Computed values

formula, space group, method, average volume per atom [Å³/atom]
MnV₂Co₆Ge₃, Immm, SevenNet-0 (machine-learned potential), 12
YMn₆Ge₆, P6/mmm, SevenNet-l3i5 (machine-learned potential), 15
HfZr₂S₂Te₄, Cm, optPBE-vdW, 30
Fe₆PdPt, P4/mmm, DFT (r2SCAN), 13
ordered Mn₃Ge₀.₅Sn₀.₅, Pm3̄, DFT (r2SCAN), 16
perovskite rubidium copper trifluoride, I4/mcm, DFT-PBEsol, 14
Ca₆SeS₅, C2/m, DFT (r2SCAN), 24
Ag₃ZnIn₃, P6₃/mmc, DFT (r2SCAN), 20
Sr₄PSbCl₂, P2/m, DFT (r2SCAN), 33
AuGaS₂, Ibam, PET-OMat-S+D3(BJ) (machine-learned potential), 21
BaMgBi₂O₅, Immm, DFT-PBEsol, 15
V₅Sn, Cmmm, DFT-PBEsol, 14
MnFe₃Al₂B₄, Cm, DFT-PBEsol, 9
Bi₂OS₂, P4/nmm, rev-vdW-DF2, 22
Pt8Sn, I4/mmm, SevenNet-l3i5 (machine-learned potential), 16
HfZrH4S4, C2/m, rVV10, 19
LaGd₃Cd₁₂, P6̄m2, MACE-MPA-0 (machine-learned potential), 25
Ba₃NF₃, P2₁/m, hybrid DFT (HSE06), 23
Cd₂ZrScBi₂, P4̄m2, DFT (r2SCAN), 26
ordered Sr₁.₅Ca₀.₅GeO₄, Amm2, DFT (r2SCAN), 13
Pt2NiGe4, R-3m, DFT-PBEsol, 16
Zn₄PS₂Cl, I4/mmm, DFT-PBEsol, 16
In8Ga4Sb9P3, Fmm2, DFT-PBEsol, 30
strontium monofluorophosphate (SrPO₃F), P2₁/c, DFT-PBEsol, 14
CoRh₂SeS₃, R3̄m, DFT (r2SCAN), 16
Cu2MoO5, C2/m, DFT (r2SCAN), 13
Zn₃Ta₂NbF₁₈, Immm, PET-MAD-S 1.6 (machine-learned potential), 16
TiRh₂, Pnma, DFT-PBEsol, 14
Sc₃RhGa₃Si₂, P6̄2m, DFT-PBEsol, 16
ordered Mg₀.₅Hg₀.₅Te, Pmn2₁, DFT-PBEsol, 34
NdBr3, Cmcm, r2SCAN+D3(BJ), 30
ordered Mg₀.₁Cd₀.₁Hg₀.₈S₀.₈Se₀.₂, C2, MACE-MPA-0 (machine-learned potential), 27